Within DD-RSH-CAM, Pt on In's site in InAl3As4 (P-43m) (an ordered alloy) is found to have a shortest Pt–As bond length, q = +2 of 2.43 angstrom, a Pt dopant offset from the lattice site at q = +2 of 0.06 angstrom, a shortest Pt–As bond length, q = +1 of 2.42 angstrom, a Pt dopant offset from the lattice site at q = +1 of 0.15 angstrom, a shortest Pt–As bond length, q = 0 of 2.46 angstrom and a Pt dopant offset from the lattice site at q = 0 of 0.01 angstrom.